DFT results

At the DFT-r2SCAN level, the complex formed by a Li atom occupying a Ga lattice site and a F atom occupying an O lattice site in monoclinic gallium oxide (q = -1, sites: O (3 Ga at 1.84–1.94 Å) and Ga (4 O at 1.84–1.87 Å)) shows a ⟨q_Bader⟩ over 2 O atoms at 2.3 Å from the defect centre of -1.32 e, a net Bader charge of one oxygen atom located 2.5 Å from the centre of the defect of -1.32 e, a ⟨q_Bader⟩ over 2 Ga atoms at 2.7 Å from the defect centre of 2.01 e, a ⟨q_Bader⟩ over 2 O atoms at 3.1 Å from the defect centre of -1.29 e, a ⟨q_Bader⟩ over 2 Ga atoms at 3.1 Å from the defect centre of 1.90 e and a ⟨q_Bader⟩ over 2 O atoms at 3.2 Å from the defect centre of -1.30 e.
At the ωB97M-V/SMD//B3LYP-D4 level, the aqueous-phase reaction of OH⁻ with Si(OH)₃-Si(SiH₃)₃ (Si cluster model) that breaks the Si-Si bond (3 added explicit waters, c(etchant) = 1 mol/L, along the associative path) (remark: this method missed its lab check) shows an electronic energy of the pre-reaction complex with respect to the separated reactants of -103.9 kJ mol⁻¹, an electronic energy of the first transition state (Si–O bond formation with hydrogen transfer) with respect to the isolated reactants of -46.5 kJ mol⁻¹, a relative electronic energy of the first intermediate (adduct, separated reactants = 0) of -80.4 kJ mol⁻¹, a relative electronic energy of TS2 (Si–Si scission, separated reactants = 0) of -84.0 kJ mol⁻¹, an E_el(INT2, bond cleaved, new group on the center) − E_el(separated reactants) of -140.3 kJ mol⁻¹ and an electronic energy of the hydrogen-transfer transition state (TS3) referenced to the infinitely separated reactants of -100.6 kJ mol⁻¹.
At the DFT-r2SCAN level, a Zn atom (bonded to 4 O at 1.95 to 2.05 Å) in amorphous Ga-Zn oxide (Ga:Zn = 1:5) (defect-free, quenched sample 4) (remark: such values missed their lab check; a learned potential made the glass) shows a C_Q (e²qQ/h) of ⁶⁷Zn of -15.4 MHz and a η (EFG) of 0.74.
At the HSE06 on r2SCAN geometries level, an Rh atom inserted into amorphous GeO₂ (E_F halfway between the valence and conduction band edges) (remark: not checked against measurements; a learned potential made the glass) shows a minimum-energy charge state q of 1 e.